gaseous TiF4(NMe3), name: tetrafluoro(trimethylamine)titanium / G0W0@ωB97X-D3(BJ)//ωB97X-D3(BJ) (remark: not checked against measurements) / ionization energy of occupied level 7, counted from the highest, degenerate levels grouped: 15.2 eV / ionization energy of occupied level 8, counted from the highest, degenerate levels grouped: 15.2 eV / ionization energy of occupied level 9, counted from the highest, degenerate levels grouped: 15.5 eV / ionization energy of occupied level 10, counted from the highest, degenerate levels grouped: 15.9 eV / ionization energy of occupied level 11, counted from the highest, degenerate levels grouped: 17.1 eV / ionization energy of occupied level 12, counted from the highest, degenerate levels grouped: 17.6 eV